Computed values

Q: What does PBEsol on rescaled r2SCAN geometries give for a free-standing 0.82 nm diameter [110] nanowire of WSi2 (I4/mmm) (18 atoms per repeat, as W6Si12) (remark: not checked against measurements; partly reconstructed from the ideal cut)?
A: The E − E$_{bulk}$ per atom at 0 K is 0.963 eV/atom and the surface excess energy based on nominal area at 0 K is 2.37 J/m².

Task: estimate the hybrid DFT (HSE06) result for Ge on B's site in BN (F-43m) (remark: a further charge may be stable; this method missed its lab check).
Answer: most positive stable charge 1 e and lowest charge state that is stable 0.00 e

Q: What does r2SCAN ΔSCF on r2SCAN+rVV10 geometries give for a surface Si atom (bonded to 4 N; 3.5 Å below the adsorbate-free surface's top heavy atom) beside reacted InMe3 (split into C2H6In (on N) and CH3 (on Si)) on amorphous Si$_{3}$N$_{4}$ bearing 4.3 NH$_{2}$ groups and 4.3 NH groups per square nanometer (coverage 0.86 per nm²) (remark: its lab check passed, but had no case like this; one small patch, and a learned potential made the glass; the surface is metastable, as it has a lower form; other products may be lower)?
A: The Si 2p3/2 XPS binding energy referred to the vacuum level of the surface before adsorption and calibrated to a single measured peak is 105.22 eV, the Si 2p3/2 CLS relative to the substrate component is -0.02 eV, the Si 2p3/2 CLS in the initial-state approximation, relative to the substrate peak is 0.01 eV and the final-state (screening) contribution to the Si 2p3/2 binding energy shift from the substrate line is -0.03 eV.

Q: What does DD-PBE0 give for nitrogen substituting for oxygen in amorphous InGaZnO$_{4}$ with a low density of 5.53 g/cm³ (at an O site originally bonded to Ga at 1.88 Å, Zn at 1.96 Å, Zn at 2.03 Å, Zn at 2.12 Å, Fermi level at the conduction band minimum, against ½N2 and ½O2) (remark: a learned potential made the glass; not checked against measurements, and a related check on crystals missed; one site in one model; includes a lasting rearrangement of the glass)?
A: The E$_{form}$, charge state +1 is 5.46 eV.

Task: estimate the scalar-relativistic r2SCAN result for a pair of neutral Mg and Kr atoms in vacuum (lowest electronic state found, the interaction energy over the bare nuclei's repulsion) (remark: not checked against measurements).
Answer: screening function χ at an internuclear separation of 1.1 Å 0.0111, screening function χ at an internuclear separation of 1.2 Å 0.00862, screening function χ at an internuclear separation of 1.3 Å 0.00665, screening function χ at an internuclear separation of 1.4 Å 0.00507, screening function χ at an internuclear separation of 1.5 Å 0.00384 and screening function χ at an internuclear separation of 1.6 Å 0.00290

Q: What does DFT (r2SCAN) give for β-AlLuB$_{4}$ (r2SCAN structure, axes c < a < b)?
A: The ρ₀λ product along a (constant mean free path approximation) is 30.3 ×10⁻¹⁶ Ω m², the (ρ₀λ)_b, constant mean free path is 41.7 ×10⁻¹⁶ Ω m², the product of bulk resistivity and electron mean free path for current along c, with constant mean free path is 12.4 ×10⁻¹⁶ Ω m² and the ρ×λ figure of merit (constant mean free path, from the isotropic average of the conductivity tensor) is 21.8 ×10⁻¹⁶ Ω m².

Task: estimate the r2SCAN+SOC result for PdNiP (P$\bar{6}$2m, No. 189) (r2SCAN structure).
Answer: ρ₀λ product along a (constant mean free path approximation) 12.9 ×10⁻¹⁶ Ω m², product of bulk resistivity and electron mean free path for current along c, with constant mean free path 12.5 ×10⁻¹⁶ Ω m² and ρ×λ figure of merit (constant mean free path, from the isotropic average of the conductivity tensor) 12.7 ×10⁻¹⁶ Ω m²

Task: estimate the harmonic transition-state theory on rev-vdW-DF2 result for the dissociation of adsorbed SiH$_{3}$SiH$_{2}$SiH$_{2}$ into adsorbed SiH$_{3}$SiH$_{2}$ and SiH$_{2}$ on the Si-terminated CoSi$_{2}$(111) surface (remark: this method missed its lab check on barriers; a bond is so stretched that an adsorbate may be little more than its pieces).
Answer: log10 of the reverse reaction rate per site in s⁻¹ at unit coverages and 300 °C 1.7

Task: estimate the r2SCAN on r2SCAN+rVV10 geometries result for one Ar atom in amorphous C$_{96}$H$_{54}$ (a-C:H, [H] = 36 at.%) (at one cell's bottleneck, in a ring of 24 C atoms, centred 1.72 Å from the nearest atom of the undisturbed glass, closest contact Ar to H 2.09 Å) (remark: not checked against measurements; the glass is a bond-switching model).
Answer: activation energy of permeability (peak of the lowest-barrier path across the glass, gas-phase reference) 1.82 eV and migration barrier from the lowest-energy site to the highest saddle point on the most favorable path through the glass 1.85 eV

Task: estimate the harmonic transition-state theory on r2SCAN+rVV10//rev-vdW-DF2 result for the reaction AlH(CH3)2Br* + ScBr2* → AlH(CH3)Br* + Sc(CH3)Br2* on Al/Sc-terminated Al3Sc(111) (remark: the same calculation in rev-vdW-DF2 missed its lab check on barriers; the saddle is only one stage's, and another may be higher; DFT didn't follow the whole path).
Answer: log10 k$_{fwd}$ (s⁻¹ per site, unit coverages) at 200 °C 5.2, log10 k$_{fwd}$ (s⁻¹ per site, unit coverages) at 300 °C 6.4, log10 k$_{fwd}$ (s⁻¹ per site, unit coverages) at 400 °C 7.3 and log10 of the reverse reaction rate per site in s⁻¹ at unit coverages and 300 °C 4.7

Q: What does optB88-vdW//r2SCAN+rVV10 give for the reaction RuO4 → RuO3* + O* at a full inhibitor layer of benzotriazole (bound by benzotriazole → C6H4N3* + ½ H2; 4.7 per nm²), less one molecule per cell, on clean Cu(111) (1.48 nm² cell) (remark: not checked against measurements; the inhibitors move aside, over an unknown barrier)?
A: The E(adsorbed products) − E(separated reactants) is -1.42 eV.

Task: estimate the DFT (r2SCAN) result for Cr incorporated on the Zr sublattice in monoclinic zirconium oxide (P2$_{1}$/c, No. 14) (net spin 1 μB at charge +1 and 2 μB at charge 0) (remark: from an extrapolated curve; such values missed their lab check).
Answer: Franck–Condon shift d$_{FC}$ in charge state +1, from the geometry of charge state 0 0.89 eV and Huang–Rhys factor on the q = +1 potential energy surface, starting from the q = 0 structure 21

Task: estimate the r2SCAN+rVV10 result for the reaction BH3(g) → BH2* + H* (dissociative adsorption) at the two atoms of one dimer (bare Ge and bare Ge) on clean Ge-terminated Si(001)-(2×1) (2.36 nm² cell).
Answer: bond distance of the new B-Ge bond in the product state 1.97 Å and bond distance of the new H-Ge bond in the product state 1.55 Å

Task: estimate the r2SCAN with semicore states result for an O atom (bonded to 2 In and 1 Zn at 2.05 to 2.16 Å) in amorphous oxide with a metal composition of In:Ga:Zn = 5:1:3 (defect-free, quenched sample 1) (remark: such values missed their lab check; a learned potential made the glass; the sign means little, as η is near 1).
Answer: ¹⁷O QCC (C_Q) 3.95 MHz

Task: estimate the rev-vdW-DF2//r2SCAN+rVV10 result for the reaction PhNMe2 → C8H10N* + H* (by C-H scission, with the H going to the surface's N; PhNMe2 = N,N-dimethylaniline) on clean (100) surface of TiN (1.16 nm² cell) (remark: not checked against measurements).
Answer: E(adsorbed products) − E(separated reactants) 0.02 eV

Q: What does ωB97M-V/SMD//B3LYP-D4 with no outer waters give for the aqueous conversion of [Sn(C6H6O7)(OH)2(H2O)2] (distorted octahedral, singlet, ligand bound by 1 alcohol O and 1 carboxyl O, protonated at carboxyl O ×2) to [Sn(C6H5O7)(OH)(H2O)2] (octahedral, singlet, ligand bound by 1 alcohol O and 2 carboxyl O, protonated at carboxyl O) (balanced by liquid water; ligand, in any protonation state: citrate) (remark: not checked against measurements)?
A: The ΔG⦵ at 25 °C is 0.0 kJ mol⁻¹.